Simulation summary

Calculations on a film of crystalline CuW on ZrO2, with 4.5 O/nm² at the interface with r2SCAN (remark: a learned potential made the glass) yield a workfunction of the detached gate metal of 5.298 eV and a work of separation with slabs frozen at the interface geometry of 2.813 J/m².
With r2SCAN+rVV10 with HSE06 band edges, we obtain for WSi2(001) deposited on LuN(100) (remark: this method failed a lab check: a barrier's change between two metals on one substrate) a barrier height ΦBn of -0.38 eV and a barrier height ΦBp of 1.45 eV.
With HSE06, we obtain for CuGaTe2(110)/AlSb(110) (remark: this method missed its lab check) a CBM of CuGaTe2 relative to AlSb of -0.31 eV.
Calculations on Re(0001) on a Sr2TiO4(001) substrate with r2SCAN+rVV10 (remark: the interface didn't stay intact) yield a film–substrate separation of 2.48 Å.
With r2SCAN with HSE06 band edges, we obtain for a TaSi2 contact on Si(100), with segregated Ca (remark: this method failed its lab check) a barrier height ΦBn of 0.30 eV and a barrier height ΦBp of 0.82 eV.
With r2SCAN+rVV10 with HSE06 band edges, we obtain for Pmc21 ScAlN2(110) [wurtzite (10-10)] on P-4m2 AlGaAs2(100) [zincblende (110)] a VBM of ScAlN2 relative to AlGaAs2 of -1.45 eV and a CBM of ScAlN2 relative to AlGaAs2 of 1.01 eV.
With r2SCAN, we obtain for HfZn2 on F-terminated diamond(001) an interfacial energy per unit area (γ_int) of -2.24 J/m².
Calculations on Sn(100) on TiSi2(010) (C54 structure) with r2SCAN+rVV10 yield an ideal work of separation of 1.46 J/m², an effective work of adhesion min(W_sep, 2γ_metal) of 1.19 J/m², a Young–Dupré contact angle of 0 degrees and a film–substrate separation of 2.12 Å.
Calculations on P42/nmc Nb4O5(100) on Ia-3 AgSbF6(110) with r2SCAN+rVV10 with HSE06 band edges (remark: this method failed a lab check: a barrier's change between two metals on one substrate) yield a barrier height ΦBn of -0.03 eV and a barrier height ΦBp of 3.37 eV.
Calculations on Al(111) on a B2O3(01−11) substrate with r2SCAN+rVV10 yield a film–substrate separation of 2.90 Å.
With r2SCAN+rVV10, we obtain for a MnIr(110)/Y2BiO2(101) junction an ideal work of separation of 1.89 J/m², a shortest film–substrate distance of 2.72 Å and a ΔΦ (MnIr relative to Y2BiO2) of 1.29 eV.
With r2SCAN with HSE06 band edges, we obtain for a CoAs contact on ZnO(0001) (remark: this method failed its lab check) a barrier height ΦBn of -0.24 eV and a barrier height ΦBp of 2.74 eV.